| formula | space group | system | functional | remark | result |
|---|---|---|---|---|---|
| Ta4CuGa | I422 | - | TPSS | - | electronic DOS in a window of about ±0.2 eV centered on the Fermi energy 0.667 states/eV per atom |
| Sc2MoAl2Ga | C2/m | +5.4% shear strain between [010] and [100] | PBEsol | without LO-TO splitting | top zone-centre optical mode 439 cm^-1 |
| SrRh4P3 | P4/mmm | - | r²SCAN+SOC | - | volume 16.6 Å3/atom |
| Mg2AgHg3 | R-3m | - | PET-MAD-S 1.6 (machine-learned potential) | - | heat of formation 0.04 eV/atom |
| CsSnF2Br | Cm | +1.5% uniaxial strain along [010] | HSE06 | - | theoretical energy gap 3.81 eV |
| Au3Pt | I4/mmm | - | r2SCAN | - | room-temperature resistivity 2.7 μΩ·cm |
| VCr3 | Fm-3m | - | PET-OMAD-S (machine-learned potential) | - | bulk modulus B0 229 GPa |
| HfZrGeN | P-6m2 | - | PBEsol | - | bulk modulus B0 175 GPa |
| Sc2BiAs | R-3m | - | PET-OMAD-S (machine-learned potential) | - | bulk modulus B0 74 GPa |
| MgZnS2 | P-4m2 | biaxially strained by +2% in the (001) plane | PBEsol | - | volume 21.1 Å3/atom |
| BaSn3Pd | I4mm | - | PBEsol | - | room-temperature resistivity 18.8 μΩ·cm |
| calcite (CaCO3) | - | 5 GPa | PBEsol | - | lowest ω_opt(Γ) (< 0 if imaginary) 57.87 cm^-1 |
| In2MnCdF6 | Fm-3m | - | HSE06 | not the ground state | me* 0.47 m₀ |
| TiIr | Cmmm | biaxially strained by -0.75% in the (001) plane | GAM | without LO-TO splitting | top zone-centre optical mode 317 cm^-1 |
| LaPbSbO6 | P312 | 10 GPa | evGW0@PBEsol | - | theoretical lowest direct bandgap 4.325 eV |
| Y3Au3Ag3AlGa2 | Imm2 | - | PBEsol | doubtful: the cell and its end members may not have kept one structure | mixing energy relative to YAuAgAl and YAuAgGa in the F-43m structure -5.435 meV atom⁻¹ |
| Pb3STe2 | C2/m | - | vdW-DF-cx | - | theoretical energy gap 0.59 eV |
| NbCoMo4 | Cmm2 | in the NbWMo4 lattice | PBEsol | without LO-TO splitting | top zone-centre optical mode 222 cm^-1 |
| FeC2N2SeS | Cm | - | r2SCAN | not the ground state | net magnetic moment μ 0.57 Bohr magnetons per atom |
| NaAgCdGeO4 | I-4 | in the NaAgCdPbO4 lattice | r2SCAN | - | lowest ω_opt(Γ) (< 0 if imaginary) 37.64 cm^-1 |
| RaAu2I6 | I4/mmm | - | HSEsol | - | theoretical energy gap 0.00 eV |
| AuCuIn2Te4 | I-4 | - | PBEsol | - | bulk modulus B0 51 GPa |
| NdInOSe2 | P4/nmm | 3 GPa | r2SCAN | - | theoretical energy gap 0.00 eV |
| YCuC2 | Amm2 | - | MACE-MPA-0 (machine-learned potential) | - | volume 12.5 Å3/atom |